r2SCAN gives Nb at the Σ7 (0001) twist boundary in hexagonal close-packed Ru (substituting on the most open Ru site, one solute atom per 1.33 nm²) (remark: this method missed its lab check) a segregation energy from a substitutional site in bulk Ru (negative if bound) of -0.32 eV.